Rb₂V₃O₈ (P4bm, tetragonal) by r²SCAN+U -> ΔV/V_0 on Li insertion 0.5 %, average open-circuit voltage (OCV) for Li insertion 1.64 V, energy above competing phases after full Li insertion 98 meV atom⁻¹, lithium uptake in atoms per formula unit 2, avg. E_bind per interstitial Li atom 1.64 eV
Magnéli phase V₅O₉ by r²SCAN+U -> ΔV/V_0 on Li insertion 2.8 %, average open-circuit voltage (OCV) for Li insertion 1.99 V, energy above competing phases after full Li insertion 54 meV atom⁻¹, lithium uptake in atoms per formula unit 1, avg. E_bind per interstitial Li atom 1.99 eV